{"compound": "RbLiZrF6", "space_group": "P312", "method": "MS-PBEl", "formation energy from the elements [eV/atom]": -3.35}
{"compound": "CuMn2InS4", "space_group": "I-42m", "method": "PBEsol", "formation energy from the elements [eV/atom]": -0.54}
{"compound": "SnCd2Hg2Se5", "space_group": "I-4m2", "method": "PBEsol", "formation energy from the elements [eV/atom]": -0.31}
{"compound": "Zr2N2O", "space_group": "C2/m, monoclinic", "method": "MS0", "remark": "doubtful: it includes the strain energy of another functional's geometry", "formation energy from the elements [eV/atom]": -2.24}
{"compound": "Al9WNbZr", "space_group": "Fmm2, orthorhombic", "method": "PET-OMAD-S (machine-learned potential)", "formation energy from the elements [eV/atom]": -0.33}
{"compound": "AlCuRuMo5", "space_group": "Pmm2, orthorhombic", "method": "PET-OMat-S (machine-learned potential)", "formation energy from the elements [eV/atom]": -0.02}
{"compound": "YOI", "space_group": "Pmmn", "method": "r2SCAN+rVV10", "formation energy from the elements [eV/atom]": -3.09}
{"compound": "ScLaS2", "space_group": "R-3m, rhombohedral", "method": "SevenNet-l3i5 (machine-learned potential)", "formation energy from the elements [eV/atom]": -2.01}
{"compound": "GaAlNSb", "space_group": "P3m1", "method": "PBEsol", "formation energy from the elements [eV/atom]": -0.36}
{"compound": "YScN2", "space_group": "Pmmn, orthorhombic", "method": "PET-OMAD-S (machine-learned potential)", "formation energy from the elements [eV/atom]": -1.94}
{"compound": "Ni2BaSi2O7", "space_group": "I4/mmm, tetragonal", "method": "HSE06", "remark": "not the ground state", "formation energy from the elements [eV/atom]": -2.15}
{"compound": "CsPbSb", "space_group": "P63mc", "method": "r2SCAN", "formation energy from the elements [eV/atom]": -0.46}
{"compound": "BeCd3Se4", "space_group": "P-43m", "method": "r2SCAN", "formation energy from the elements [eV/atom]": -0.77}
{"compound": "MgS2O6", "space_group": "R3", "method": "SevenNet-0+D3(BJ) (machine-learned potential)", "formation energy from the elements [eV/atom]": -1.66}
{"compound": "La2Si", "space_group": "Cmcm", "method": "r2SCAN", "formation energy from the elements [eV/atom]": -0.55}
{"compound": "Sc6P3TeSe2", "space_group": "C2/m, monoclinic", "method": "vdW-DF3-opt1", "formation energy from the elements [eV/atom]": -1.64}
{"compound": "Pt5YAs", "space_group": "P4/mmm, tetragonal", "method": "MACE-MPA-0 (machine-learned potential)", "formation energy from the elements [eV/atom]": -0.71}
{"compound": "MgCd2Zn2O5", "space_group": "R3m", "method": "PBEsol", "formation energy from the elements [eV/atom]": -1.48}
{"compound": "In2V3TiC2", "space_group": "P3m1, trigonal", "method": "PET-MAD-S 1.6 (machine-learned potential)", "formation energy from the elements [eV/atom]": -0.56}
{"compound": "Ti2Cr3Mo", "space_group": "R-3m", "method": "HSE06", "formation energy from the elements [eV/atom]": 0.49}
{"compound": "Zn3Ni3Pt3ZrHf2", "space_group": "Imm2, orthorhombic", "method": "PBEsol", "formation energy from the elements [eV/atom]": -0.64}
{"compound": "Ta2ZrC2", "space_group": "Immm, orthorhombic", "method": "SCAN+rVV10", "formation energy from the elements [eV/atom]": -0.75}
{"compound": "MoV", "space_group": "P4/mmm, tetragonal", "system": "(3+3) SL", "method": "r2SCAN", "formation energy from the elements [eV/atom]": -0.08}
{"compound": "AlIn2Lu", "space_group": "P4/mmm, tetragonal", "method": "PBEsol", "formation energy from the elements [eV/atom]": -0.35}